Compound & Symmetry & Case & Theory & Remark & E$_{surf}$ [J/m^2] & expt. \\
\hline
(100)-oriented CdHg$_2$S$_3$ surface & Imm2, No. 44 & 8.3 Å film & PBEsol & - & 0.29 & - \\
(001)-oriented V$_2$Mo$_5$ surface & C2/m, No. 12 & 13.6 Å film & LDA & doubtful: it includes the strain energy of another functional's geometry & 3.78 & - \\
(11$\bar{2}$0)-oriented ordered Mg$_{0.4}$Cd$_{0.6}$S$_{0.2}$Te$_{0.8}$ surface & R3m, No. 160 & 4.5 Å film & PBEsol & - & 0.26 & - \\
(100)-oriented Mg$_2$HfGa$_5$ surface & I4/mmm, No. 139 & 8.0 Å film & PET-OMAD-S (machine-learned potential) & - & 0.92 & - \\
(110)-oriented B1 americium phosphide surface & - & 11.9 Å film & HSEsol & doubtful: it includes the strain energy of another functional's geometry & 0.83 & - \\
(111)-oriented K$_2$VBr$_6$ surface & Fm$\bar{3}$m, No. 225 & 5.9 Å film & r²SCAN & - & 0.07 & - \\
(111) cubic ThCs$_{2}$I$_{6}$ surface & Fm-3m & 6.9-Å-thick slab & PET-MAD-S 1.6 (machine-learned potential) & - & 0.06 & - \\
(110)-oriented Sc$_3$HfCu$_2$ surface & P4/mmm, No. 123 & 6.8 Å film & PET-OMat-S (machine-learned potential) & - & 1.22 & - \\
(100)-oriented Ti$_5$ZnGa$_2$ surface & I4/mmm, No. 139 & 9.9 Å film & r²SCAN & - & 1.81 & - \\
(010)-oriented gallium surface & Cmcm, No. 63 & 16.0 Å film & r²SCAN & - & 0.72 & Ga (Cmce): mean surface energy 0.77 J/m² (293 K) \\
Ir3Rh & Pm-3m & (111) surface, 17.6 Å film & LDA & doubtful: it includes the strain energy of another functional's geometry & 2.81 & - \\
(010)-oriented MgSn$_5$Te$_6$ surface & C2/m, No. 12 & 19.8 Å film & rVV10 & doubtful: it includes the strain energy of another functional's geometry & 0.47 & - \\
(100)-oriented CeRh$_2$Sn$_2$ surface & P4/nmm, No. 129 & 6.6 Å film & PET-OMat-S (machine-learned potential) & - & 0.89 & - \\
YZnRhGe2 & I-4m2 & (100) surface, 4.0 Å film & AM05 & doubtful: it includes the strain energy of another functional's geometry & 1.45 & - \\
ZrTi2In5 & I4/mmm & (100) surface, 8.5 Å film & HSE06 & doubtful: it includes the strain energy of another functional's geometry & 1.31 & - \\
CsMoO3 & P21/m & (001) surface, 14.2 Å film & HSE06 & doubtful: it includes the strain energy of another functional's geometry & 0.09 & - \\
(001)-oriented Ti$_5$VRh$_6$ surface & Immm, No. 71 & 12.1 Å film & r²SCAN & - & 2.31 & - \\
(100)-oriented ruthenium diboride surface & Pmmn, No. 59 & 7.1 Å film & MACE-MPA-0 (machine-learned potential) & - & 2.41 & - \\
(100)-oriented TiPd$_5$Cu$_2$ surface & I4/mmm, No. 139 & 7.9 Å film & r²SCAN & - & 1.80 & - \\
(100)-oriented ZrRhCuSi$_2$ surface & I$\bar{4}$m2, No. 119 & 7.5 Å film & HSE06 & doubtful: it includes the strain energy of another functional's geometry & 2.25 & - \\
RuPt & P4/nmm & (110) surface, 3.8 Å film & r²SCAN & - & 2.59 & - \\
(110)-oriented RhCu$_5$ surface & P4/mmm, No. 123 & 5.5 Å film & r²SCAN & - & 1.87 & - \\
(010)-oriented ordered Zr$_{0.5}$Ti$_{0.5}$MoC$_2$ surface & C2/m, No. 12 & 4.6 Å film & HISS & doubtful: it includes the strain energy of another functional's geometry & 3.35 & - \\
(100)-oriented SrAg$_2$GaS$_4$ surface & I$\bar{4}$2m, No. 121 & 10.1 Å film & PBEsol & doubtful: the cells may differ in a second way, such as a distortion that only some of them made, so their differences needn't come from the stated change & 0.46 & - \\